Calculated properties

Q: What does r²SCAN give for F6 Ni1 Pt1 (R-3)?
A: The formation enthalpy is -1.83 eV per atom.